C4H4Cl4O3 in P2_1/c by r2SCAN+rVV10 shifted to the HSE06 gap => photon energy at which the direct absorption coefficient reaches 1 μm⁻¹ 6.40 eV, computed onset–gap separation (E_onset − E_gap) 0.01 eV, photon energy at which the direct absorption coefficient reaches 10 μm⁻¹ 7.18 eV, 589 nm absorption coefficient due to k-conserving transitions 0.00 per μm, η_max of an ideal 0.5 μm thick solar cell (direct transitions only) 0.0 %
LiAgF2 in C2/m by r2SCAN shifted to the HSE06 gap => photon energy at which the direct absorption coefficient reaches 1 μm⁻¹ 5.16 eV, computed onset–gap separation (E_onset − E_gap) 1.81 eV, photon energy at which the direct absorption coefficient reaches 10 μm⁻¹ 5.47 eV, 589 nm absorption coefficient due to k-conserving transitions 0.00 per μm, η_max of an ideal 0.5 μm thick solar cell (direct transitions only) 0.0 %